compound, symmetry, system, method, remark, result, experimental value
VRu₂MoN₄, "P-3m1, #164", -, SevenNet-0 (machine-learned potential), -, C11 415.6 GPa; C12 211.9 GPa; C13 178.9 GPa; C33 709.9 GPa; C44 -88.89 GPa, -
TiMo3, R-3m, -3% biaxial strain in the (11-20) plane, optB88-vdW, -, density of states N(E) averaged over approximately E_F ± 0.2 eV 0.798 states/eV per atom; mean Fermi speed 5.401 10⁵ m/s, -
TaIrP, "Pnma, #62", -, HSE06, doubtful: it includes the strain energy of another functional's geometry, formation energy per atom -0.82 eV/atom, -
L1₂-ordered Pt₃Ag, -, uniaxial strain ε = +2.25% along [111], r²SCAN, -, lattice parameter a 3.984 Å; density ρ 18.21 g cm⁻³; nearest-neighbor distance averaged over all atoms 2.789 Å; smallest first-neighbour distance of silver 2.789 Å; longest Ag–neighbour distance in the first coordination sphere 2.845 Å; avg. transverse strain ε_T -0.704 %, "unstrained Pt3Ag (AuCu3 I type (L1_2), Pm-3m): a = 3.9 Å"
Cu₂CdIn₂Se₅, "Cm, #8", biaxially strained by +1.6% in the (001) plane, r²SCAN, -, atomic volume 25.7 Å³/atom, -
Cu₄ZnHgSn₂Se₆Te₂, "Cm, #8", uniaxial strain ε = +1.5% along [010], optPBE-vdW, -, energy difference ΔE with respect to the unstrained lattice 0.877 meV/atom; axial stress under uniaxial loading (tensile positive) 0.722 GPa, -
CdHgV₂O₆, "P1, #1", "P1 configuration, 50% heteroatomic pairs", HSE12s, -, computed bandgap energy 2.59 eV, -
Ge8SiC7, P3m1, at 1.5 GPa, LDA, -, atomic volume 12.6 Å³/atom, -